First-principles data

r2SCAN run on Mg2Ni12Si7 (space group P-6) finished: absorption of a small sphere in water (400 to 700 nm) = 18 μm²/μm³, absorption of a small sphere in water (700 to 1350 nm) = 5.1 μm²/μm³
r2SCAN run on LaCo2As2 (space group P4/nmm) finished: absorption of a small sphere in water (400 to 700 nm) = 15 μm²/μm³, absorption of a small sphere in water (700 to 1350 nm) = 7.7 μm²/μm³
r2SCAN run on TiNb2Pt (space group Ama2) finished: absorption of a small sphere in water (400 to 700 nm) = 11 μm²/μm³, absorption of a small sphere in water (700 to 1350 nm) = 2.7 μm²/μm³
r2SCAN run on tetragonal LaRhIn5 (space group P4/mmm) finished: absorption of a small sphere in water (400 to 700 nm) = 16 μm²/μm³, absorption of a small sphere in water (700 to 1350 nm) = 4.7 μm²/μm³